DFT results

compound; space group; experimental value; functional; remark; formation energy from the elements [eV per atom]
Sr2ZnO3; Pnma, No. 62; -; r²SCAN+D3(BJ)-ATM; -; -2.58
α-GeSe; Pnma, No. 62; formation enthalpy = -50.3 kJ/mol (298.15 K, fluorine combustion calorimetry); PET-OMAD-S (machine-learned potential); doubtful: it includes the strain energy of another functional's geometry; -0.22
Ca2BiSb2; Immm, No. 71; -; r2SCAN; -; -0.82
ordered Si0.75Ge0.25S; Cm, No. 8; -; HSE06+D3(BJ); -; -0.51
Mo4RuAlN2; P-6m2, No. 187; -; PBEsol; -; -0.22
Cu2PS4; I-42m, No. 121; -; LDA; doubtful: it includes the strain energy of another functional's geometry; -0.34
TiNb2Sb; Ama2, No. 40; -; LDA; doubtful: it includes the strain energy of another functional's geometry; -0.35
HgLaScCd; F-43m, No. 216; -; PBEsol; -; -0.37
In2GaBSb2P2; Pmm2, No. 25; -; r²SCAN-L; doubtful: it includes the strain energy of another functional's geometry; 0.01
CsRbLi4F6; Cmmm; -; PBEsol+D3(BJ); -; -3.03
ordered InP0.4Sb0.6; R3m, No. 160; -; HSE06; -; -0.21
Ti2Nb4N3; Cm, No. 8; -; PET-OMAD-S (machine-learned potential); -; -1.23
CsRb2BiF6; R3, No. 146; -; PBEsol; -; -2.64
CdAlPS; R3m; -; MS-PBEl; -; -0.65
BaAuAlGe2; I4mm, No. 107; -; r2SCAN; -; -0.51
Ga2Te3; I41md, No. 109; Ga2Te3 (F-43m): formation enthalpy = -199 kJ/mol (298 K, calorimetry); WC; -; -0.25